| Compound | Space group | System | Functional | Remark | Result |
|---|---|---|---|---|---|
| Li2Bi2O2SSe | P4mm | - | r2SCAN+D3(BJ) | - | formation energy per atom -1.28 eV per atom |
| ZrSnS2Se2 | - | two-dimensional crystal, in-plane strain: +1%, biaxial | DFT (PBEsol) | doubtful | E_vac − E_F 6.13 eV |
| Zn2PtO4 | Cmmm | - | DFT (PBEsol) | doubtful | static dielectric constant κ 14.5 |
| Ca3Ag2Ga | P4/mmm | - | DFT-LDA | - | atomic volume 22.7 A^3/atom |